DFT results

A free-standing (110) nanofilm (thickness 1.09 nm) of Ir [Fm-3m] (8 layers of atoms, upper face decorated with ordered nitrogen adatoms (9.5 nm⁻²), J ∥ [1-10], T = 300 K) was studied in PBEsol on rescaled r²SCAN geometries (remark: not checked against measurements), where its ballistic conductance per width equals 20.5 G₀/nm, its ballistic conductance per cross-sectional area equals 1.46 ×10¹⁵ S/m², its ratio to the bulk's ballistic conductance per area equals 0.715 and its ratio to the bulk's conductivity (at the same constant relaxation time) equals 0.467.